CoNi2CsO6 (P-31m); r²SCAN+U; magnetic moment per atom 0.00 μ_B/atom
stibioclaudetite (SbAsO3); r²SCAN+D4; magnetic moment per atom 0.00 μ_B/atom
BeIr3RuSi2 (Pnma); r2SCAN; magnetic moment per atom 0.00 μ_B/atom
Fe3Mn4ZnN8 (P-4m2); r2SCAN; magnetic moment per atom 0.00 μ_B/atom
WN2H (P3m1); rev-vdW-DF2; magnetic moment per atom 0.00 μ_B/atom
TlPF6 (P63/mmc); r²SCAN+rVV10; magnetic moment per atom 0.00 μ_B/atom
Ni3ZnAl2 (P4/mmm); r2SCAN; magnetic moment per atom 0.00 μ_B/atom
VBeO2 (P3m1); r²SCAN+U; magnetic moment per atom 0.00 μ_B/atom
SnPdMg (Pnma); r2SCAN; magnetic moment per atom 0.00 μ_B/atom
MoSiO4 (Cc); r²SCAN+U; magnetic moment per atom 0.00 μ_B/atom
NaTaO2 (R3m); r2SCAN; magnetic moment per atom 0.00 μ_B/atom
IrBO3 (R-3c); HSE06; magnetic moment per atom 0.00 μ_B/atom
InCdAsS (R3m); HSE06+D3; magnetic moment per atom 0.00 μ_B/atom
HgSr4Si (P21/m); r2SCAN; magnetic moment per atom 0.00 μ_B/atom
Ga2MnCo2O8 (C2/m); r²SCAN+U; magnetic moment per atom 0.00 μ_B/atom
Ca7Bi3O2 (Cmmm); r²SCAN+rVV10; magnetic moment per atom 0.00 μ_B/atom
SnZnFe4Nb2 (R-3m); r2SCAN; magnetic moment per atom 0.00 μ_B/atom
Te2Se (R3m); HSE06+D3; magnetic moment per atom 0.00 μ_B/atom
Hg4TeSeS2 (I-42m); r²SCAN+rVV10; magnetic moment per atom 0.00 μ_B/atom
Ca7Ge2Bi2 (R-3m); r2SCAN; magnetic moment per atom 0.00 μ_B/atom
TiZr3Ba4O12 (P4/mmm); r2SCAN; magnetic moment per atom 0.00 μ_B/atom
RuTiAs (P-62m); r²SCAN+rVV10; magnetic moment per atom 0.00 μ_B/atom
SrCaO4 (C2/m); r²SCAN+rVV10; magnetic moment per atom 0.00 μ_B/atom
Zn3Au4Mg (P4/mmm); r2SCAN; magnetic moment per atom 0.00 μ_B/atom
PdCaSi3 (I4mm); PBEsol; magnetic moment per atom 0.00 μ_B/atom
Ti6HfBa7O21 (R3); r2SCAN; magnetic moment per atom 0.00 μ_B/atom
Sn2SrP2 (R-3m); r2SCAN; magnetic moment per atom 0.00 μ_B/atom
Bi6Ba5O18 (P1); r2SCAN; magnetic moment per atom 0.00 μ_B/atom
Al6TeO12 (C2/m); HSE06; magnetic moment per atom 0.00 μ_B/atom
RuSeS (P213); HSE06; magnetic moment per atom 0.00 μ_B/atom
Zr3TiO8 (P1); r2SCAN; magnetic moment per atom 0.00 μ_B/atom
SnMgAg2Se4 (Pc); r2SCAN; magnetic moment per atom 0.00 μ_B/atom